First-principles data

Q: What does RPBE//r2SCAN+rVV10 give for the etch step (*O)SnF3 + H2O(g) → *OH + SnF3(OH)(g) (H2O breaking the last Sn-O back bond; once the site has reacted with 2 HF; Sn in place of the reacting Si atom; the site also has a dative bond to *OH) on SiO2(101) surface in the α-cristobalite phase with a silanol number of 4.9 OH/nm² (single silanols) (1.63 nm² cell) (remark: r2SCAN+rVV10 missed its lab check on barriers; a better way to the gas may need less; a higher saddle may lie on the way; other bonds change too; the saddle may be that of another motion)?
A: The overall barrier height (greatest energy of any state above any preceding one, desorption steps included) is 0.94 eV.

Q: What does rev-vdW-DF2 give for an ordered monolayer of the carboxylic acid C7HF5O2 (R-COOH → RCOO* + ½ H2, R = pentafluorophenyl) on uncoated NiAl(110) substrate (remark: this kind of calculation missed its lab check)?
A: The surface coverage that minimizes the energy per molecule (out of 2.89, 3.46 and 4.33) is 4.33 molecules/nm².